Calculated properties

With GGA-PBEsol, we obtain for the (100) surface of Ba2HgSb2 (space group Cmc21) (7.3 Å film) a surface energy σ of 0.62 J m-2.
Calculations on an In$_2$STe$_2$(1 0 0) slab (space group Imm2) (film 8.7 angstroms in thickness) with rev-vdW-DF2 (remark: doubtful: it includes the strain energy of another functional's geometry) yield a surface energy σ of 0.41 J m-2.
Calculations on a Zn$_5$STe$_4$(1 0 0) slab (space group Imm2) (film 6.3 angstroms in thickness) with MACE-MPA-0 (machine-learned potential) yield a surface energy σ of 0.22 J m-2.
With SevenNet-0 (machine-learned potential), we obtain for a TiMo$_2$Al$_2$(1 0 0) slab (space group P4/mbm) (film 10.1 angstroms in thickness) a surface energy σ of 1.76 J m-2.
With BLYP, we obtain for the (100) surface of Sr3V2O8 (space group C2) (4.4 Å film) (remark: doubtful: it includes the strain energy of another functional's geometry) a surface energy σ of 0.74 J m-2.
With HSE06 hybrid DFT, we obtain for a Pt$_2$NiGe$_4$(11-20) slab (space group R-3m) (film 9.8 angstroms in thickness) (remark: doubtful: it includes the strain energy of another functional's geometry) a surface energy σ of 1.04 J m-2.
With r2SCAN meta-GGA, we obtain for a Ga$_2$GeTe(1 1 0) slab (space group I-42d) (film 4.2 angstroms in thickness) a surface energy σ of 0.49 J m-2.
Calculations on an Au$_7$Cu$_2$(10-10) slab (space group P-62m) (film 6.7 angstroms in thickness) with PET-OMAD-S (machine-learned potential) yield a surface energy σ of 1.28 J m-2.
With r2SCAN meta-GGA, we obtain for a Bi$_5$Se$_8$(0 0 1) slab (space group F-43m) (film 11.9 angstroms in thickness) a surface energy σ of 0.16 J m-2.
Calculations on a V$_2$Mo$_3$Cr$_4$(10-10) slab (space group P-3m1) (film 3.6 angstroms in thickness) with r2SCAN meta-GGA yield a surface energy σ of 3.22 J m-2.
With r2SCAN+SOC, we obtain for an Au$_4$Cu$_5$Zn(1 1 0) slab (space group C2/m) (film 11.2 angstroms in thickness) (remark: doubtful: it includes the strain energy of another functional's geometry) a surface energy σ of 1.45 J m-2.
With r2SCAN meta-GGA, we obtain for a Sr$_2$Cu(0 1 0) slab (space group C2/m) (film 8.6 angstroms in thickness) a surface energy σ of 0.58 J m-2.